Crystal, Symmetry, Functional, Threshold energy for direct absorption of 1 per micrometer [eV], Calculated blueshift of the absorption onset from the bandgap [eV], Threshold energy for direct absorption of 10 per micrometer [eV], "Linear absorption coefficient (direct transitions, 589 nm) [per μm]", Maximum theoretical PV efficiency for a 0.5-micrometer-thick absorber (direct absorption only) [%]
Ag3PtF7, Cm, r²SCAN shifted to the HSE06 gap, 3.25, 0.44, 3.49, 0.00, 2.4
C16H10N4O4, P-1, r²SCAN+rVV10 shifted to the HSE06 gap, 4.15, 0.06, 4.31, 0.00, 0.0
UTiO5, C2/c, r²SCAN shifted to the HSE06 gap + spin-orbit coupling, 3.27, 0.14, 3.46, 0.00, 2.5
PbCdOCl2, P21/c, r²SCAN shifted to the HSE06 gap, 4.62, 0.26, 4.78, 0.00, 0.0
magnesium hafnate, R3c, r²SCAN shifted to the HSE06 gap, 6.95, 0.02, 7.09, 0.00, 0.0
CmAtBr2, C2/m, r²SCAN+rVV10 shifted to the HSE06 gap, 4.29, 0.43, 4.43, 0.00, 0.0
Cs2In4O7, P-31m, r²SCAN shifted to the HSE06 gap, 3.18, 0.15, 3.96, 0.00, 2.7
Na2CaCoCl6, R3, r²SCAN+U shifted to the HSE06 gap, 4.69, 0.08, 5.66, 0.00, 0.0
Cs3BaCd2Cl9, P-3m1, r²SCAN+rVV10 shifted to the HSE06 gap, 5.07, 0.44, 5.68, 0.00, 0.0
RbLiBrCl, Cmcm, r²SCAN+rVV10 shifted to the HSE06 gap, 6.08, 0.10, 6.94, 0.00, 0.0
Ca3Cu2O4Br2, I4/mmm, r²SCAN+rVV10 shifted to the HSE06 gap, 3.56, 0.84, 3.56, 0.00, 0.8
C20H12CuN2O4, C2/c, r²SCAN+rVV10 shifted to the HSE06 gap, 3.44, 0.00, 4.39, 0.00, 1.0
RbTl2NpCl6, R3, r²SCAN+rVV10 shifted to the HSE06 gap, 4.53, 0.87, 5.11, 0.00, 0.1
MgNiGe2O6, C2/c, r²SCAN+U shifted to the HSE06 gap, 4.64, 0.55, 5.47, 0.00, 0.0
(NH4)4P2O7, C2/c, r²SCAN+rVV10 shifted to the HSE06 gap, 7.68, 1.13, 8.43, 0.00, 0.0
Mg3(BO3)F3, P63/m, r²SCAN shifted to the HSE06 gap, 8.36, 0.77, 9.05, 0.00, 0.0
magnesium gallium oxide, Cm, r²SCAN shifted to the HSE06 gap, 4.67, 0.11, 5.51, 0.00, 0.0
KCd2RhF8, P2/m, r²SCAN shifted to the HSE06 gap, 4.17, 0.30, 6.81, 0.00, 0.0
C12H6Cl2N4O5, P-1, r²SCAN+rVV10 shifted to the HSE06 gap, 3.07, 0.03, 3.15, 0.00, 3.7
Na2Li2MnO4, C2/m, r²SCAN+U shifted to the HSE06 gap, 3.36, 0.46, 3.78, 0.00, 1.6
Cs2CrCl5, P4/mmm, r²SCAN+U+rVV10 shifted to the HSE06 gap, 3.54, 0.48, 3.67, 0.00, 1.4
Sb2F7, P2_1/m, r²SCAN+rVV10 shifted to the HSE06 gap, 5.49, 0.14, 5.67, 0.00, 0.0
Rh(SO4)F, P-1, r²SCAN shifted to the HSE06 gap, 3.44, 0.22, 3.82, 0.00, 1.6
Cr2O2ClF, Pmm2, r²SCAN+U+rVV10 shifted to the HSE06 gap, 3.72, 0.05, 4.58, 0.00, 0.5
LaHfSbO6, P-31c, r²SCAN shifted to the HSE06 gap, 5.87, 0.42, 6.16, 0.00, 0.0
Na2ZnSi2O6, C2/c, r²SCAN shifted to the HSE06 gap, 5.84, 0.31, 7.07, 0.00, 0.0
Ga4SiO8, C2/m, r²SCAN shifted to the HSE06 gap, 5.33, 0.73, 5.89, 0.00, 0.0
Na2SrCoV2O8, P2_1/c, r²SCAN+U shifted to the HSE06 gap, 4.05, 0.26, 4.45, 0.00, 0.0
CaZnMnF6, P-31c, r²SCAN+U shifted to the HSE06 gap, 6.27, 1.11, 8.30, 0.00, 0.0
Na2ZnSe2, Ibam, r²SCAN shifted to the HSE06 gap, 2.93, 0.05, 3.89, 0.00, 5.4
Na3Mg2P5O16, P2/c, r²SCAN shifted to the HSE06 gap, 7.75, 0.99, 9.17, 0.00, 0.0
CmBr2Cl, Pm, r²SCAN+rVV10 shifted to the HSE06 gap, 4.71, 0.07, 4.80, 0.00, 0.0